Calculated properties

r2SCAN+rVV10 gives CF2 adsorbed on α-cristobalite SiO2(101) with 4.9 Si-H per nm² (coverage 0.61 per nm², intact) (remark: not checked against measurements; at best metastable, as a reacted form is lower in r2SCAN+rVV10) an adsorption energy, negative when adsorption is favourable of -0.21 eV.
ωB97M-V/SMD//B3LYP-D4 with 12 explicit outer waters plus a DLPNO-CCSD(T) correction found without them gives the formation of [TiO(C2H3NO2)(OH)2]²⁻ and 2 H2O from [TiO(OH)4]²⁻ and C2H5NO2 in aqueous solution (ligand, in any protonation state: acetohydroxamate) (remark: not checked against measurements, and ωB97M-V/SMD's mean absolute error on binding constants is 2.5 log units) a base-10 logarithm of the equilibrium constant at 25 °C of 9.6.